* lautite (CuAsS) in Pnma: MS2 DOS within ~0.4 eV of EF 0.072 states/eV per atom
* Cu2HgS2SbSe2 in No. 42, superlattice period 1 + 1: hybrid DFT (HSE06) (remark: doubtful: it includes the strain energy of another functional's geometry) enthalpy of formation -0.20 eV atom⁻¹